Crystal; Space group; System; Theory; Remark; Result
hexagonal LiO; -; biaxially strained by -3% in the (10-10) plane; DFT (PBEsol); doubtful; directionally averaged hole effective mass (harmonic mean) 1.883 m_0
C7H5NO5; P-1; +1.6% biaxial strain in the (100) plane; optB88-vdW; -; computed E_gap 2.56 eV
Hf1 N7 Nb5 V1; I4mm; -; DFT (PBEsol); -; V/N 10.4 A^3/atom
C8H8I4; P2_1/c; uniaxial [010] strain of +3%; DFT (r2SCAN); -; electron effective mass 1.85 m_0